Compound	System	Theory	Remark	log10 equilibrium constant (25 °C)
ligand-exchange equilibrium [MoO2(OH)2(H2O)] + C2H4O3 ⇌ [MoO2(C2H3O3)(OH)(H2O)] + H2O in water	ligand, in any protonation state: glycolate	ωB97M-V/SMD//B3LYP-D4 with 12 explicit outer waters plus a DLPNO-CCSD(T) correction found without them	not checked against measurements, and ωB97M-V/SMD's mean absolute error on binding constants is 1.8 log units	8.4